1. amorphous HfO2 with 6.7 OH per nm², Hf(NO3)4 adsorbed on a full inhibitor layer of aniline (bound by aniline + OH* → C6H6N* + H2O; 4.2 per nm²), less one molecule per cell,, 1.19 nm² cell: transition-state theory on optB88-vdW//r²SCAN+rVV10 (remark: not checked against measurements; one patch of a glass that a learned potential made; with estimated vibrations) Arrhenius activation energy of molecular desorption (250 °C) 0.87 eV, log10 of the rate constant of molecular desorption in s⁻¹ (150 °C) 7.2, log10 of the rate constant of molecular desorption in s⁻¹ (250 °C) 9.2, log10 of the rate constant of molecular desorption in s⁻¹ (350 °C) 10.6